DFT (PBEsol) predicts that rhombohedral BaTiO3 (space group R3m) (-0.8% biaxial strain in the (11-20) plane) has a min. optical phonon freq. at Γ (imag. as negative) of 155.8 cm⁻¹, a one-third of the trace of the high-frequency dielectric tensor of 6.142 and a long-wavelength index of refraction (isotropic average) of 2.478. When unstrained BaTiO3 (P4mm) is measured, the electronic permittivity is 5.4 and the refractive index is 2.365 (at 546 nm).
DFT (PBEsol) predicts that ZrCoZnIn (space group F4̄3m) has an average DOS within approximately ±0.2 eV of the Fermi level of 0.381 states/eV per atom, an average v_F of 1.877 10⁵ m/s, a G_H of 43.66 GPa, a VRH Young's modulus of 118.6 GPa, a single-crystal elastic constant C11 of 168.7 GPa and a single-crystal elastic constant C12 of 124.2 GPa.
MACE-MPA-0 (machine-learned potential) gives MnFe₂Co₃ (space group P4/mmm) a single-crystal elastic constant C44 of 138.8 GPa, a Hill-averaged Poisson ratio of 0.286, a longitudinal sound speed in the polycrystalline material of 6.469 km s⁻¹, a S-wave velocity of the polycrystalline material of 3.544 km s⁻¹ and a Debye temperature Θ_D from the average sound velocity of 517.5 K.
HSE06 hybrid DFT gives Sr₂Ir₂GaGe (space group P4mm) an average DOS within approximately ±0.2 eV of the Fermi level of 0.420 states/eV per atom.
PET-OMAD-S (machine-learned potential) gives MgBeSn₂As₄ (space group I4̄) a G_H of 26.35 GPa, a VRH Young's modulus of 68.23 GPa, a single-crystal elastic constant C11 of 76.01 GPa, a single-crystal elastic constant C12 of 43.69 GPa, a single-crystal elastic constant C13 of 43.81 GPa and a single-crystal elastic constant C33 of 84.39 GPa.
r²SCAN+SOC gives Cs3Ag3Sb2 (space group R-3m) a formation energy from the elements of -0.44 eV per atom.
rev-vdW-DF2 predicts that TiMo₂AlC₂ MAX phase has an average DOS within approximately ±0.4 eV of the Fermi level of 0.440 states/eV per atom.
N12 predicts that elpasolite Cs₂NaLuBr₆ (space group Fm3̄m) has a computed bandgap energy of 4.44 eV.
SOGGA gives In₃BAs₃Sb (space group Pm) a Debye temperature Θ_D from the average sound velocity of 222.4 K.
HSE06 hybrid DFT predicts that LaInOSe2 (space group P4/nmm) has a volume per atom of 23.0 Å3/atom.
DFT (PBEsol) predicts that PbGe₂ (space group I4₁/amd) (lattice fixed to that of SnGe₂) has an average DOS within approximately ±0.2 eV of the Fermi level of 0.153 states/eV per atom.
BEEF-vdW gives Ti₂MoPt (space group Fm3̄m) a volume per atom of 15.6 Å3/atom.
PET-OMAD-S (machine-learned potential) gives BaCaPd₂Al₄ (space group Amm2) a volume per atom of 21.9 Å3/atom.
r2SCAN meta-GGA predicts that β-HfMo₂O₈ (space group C2/c) (remark: without LO-TO splitting) has a highest phonon wavenumber at q = 0 (without LO–TO splitting) of 1026 cm⁻¹.
r2SCAN meta-GGA predicts that Zr2HfC2N (space group P-3m1) has a formation energy from the elements of -1.43 eV per atom.
r²SCAN+D3(BJ)-ATM gives Y6C3Se2S (space group C2/m) (+0.5% biaxial strain in the (001) plane) a strain energy E_s of 0.708 meV per atom and an average of the two in-plane principal stresses (tension taken as positive) of 1.160 GPa.
r2SCAN meta-GGA predicts that Sc₂In₂BN₅ (space group R3m) (remark: doubtful) has an electron band mass of 0.47 mₑ.
DFT (PBEsol) gives ScCo₂Sn (space group Fm3̄m) ((001) biaxial strain, ε = +3%) (remark: without LO-TO splitting) a highest phonon wavenumber at q = 0 (without LO–TO splitting) of 278 cm⁻¹.
r²SCAN+D3(BJ) gives HfSe₃ (space group P2₁/m) (uniaxially strained by +1.5% along [010]) a min. optical phonon freq. at Γ (imag. as negative) of 48.36 cm⁻¹.
B3LYP predicts that wolframite-type GaTaO4 (space group P2/c) (remark: without LO-TO splitting) has a highest phonon wavenumber at q = 0 (without LO–TO splitting) of 832 cm⁻¹.
r2SCAN meta-GGA gives InAlO3 (space group R3c) a formation energy from the elements of -2.52 eV per atom.
DFT-LDA gives KRbAl₂Te₄ (space group P2/m) an electron band mass of 0.68 mₑ.
HSE06 hybrid DFT predicts that Mg₅S₃SeTe (space group Imm2) has an electron band mass of 0.27 mₑ.
HSE06 hybrid DFT gives LaRh₂B₂N (space group I4/mmm) a computed bandgap energy of 0.00 eV.
AM05 predicts that Mg₄LaZn (space group P4/mmm) (remark: without LO-TO splitting) has a highest phonon wavenumber at q = 0 (without LO–TO splitting) of 259 cm⁻¹.
MACE-MPA-0 (machine-learned potential) gives Sc₂AsPO₆ (space group R3m) a formation energy from the elements of -2.61 eV per atom.
DFT (PBEsol) predicts that Mg2CuInS4 (space group I-42m) has a single-crystal elastic constant C44 of 30.19 GPa, a Hill-averaged Poisson ratio of 0.355, a longitudinal sound speed in the polycrystalline material of 5.259 km s⁻¹, a S-wave velocity of the polycrystalline material of 2.493 km s⁻¹ and a Debye temperature Θ_D from the average sound velocity of 299.7 K.
PET-OMAD-S (machine-learned potential) predicts that In₃Ga₂AsSb₄ (space group R3m) (uniaxially strained by -1.5% along [0001]) has a strain energy E_s of 1.584 meV per atom and an applied uniaxial stress (σ > 0 for tension) of -1.112 GPa.
DFT (PBEsol) predicts that MgHg2Zn2Se5 (space group I-4m2) has a single-crystal elastic constant C13 of 47.96 GPa, a single-crystal elastic constant C33 of 70.44 GPa, a single-crystal elastic constant C44 of 24.70 GPa, a Hill-averaged Poisson ratio of 0.351, a longitudinal sound speed in the polycrystalline material of 3.593 km s⁻¹ and a S-wave velocity of the polycrystalline material of 1.723 km s⁻¹.
MACE-MPA-0 (machine-learned potential) gives Ba₂ZrGeO₆ (space group P4/mmm) a volume per atom of 14.1 Å3/atom.
r²SCAN+rVV10 predicts that GaSb₃Se₄Te₂ (space group R3m) ((0001) biaxial strain, ε = -0.8%) (remark: without LO-TO splitting) has a highest phonon wavenumber at q = 0 (without LO–TO splitting) of 209 cm⁻¹.
DFT (PBEsol) predicts that B₅PAs₂Sb₂ (space group Imm2) has a computed min. direct gap of 0.296 eV.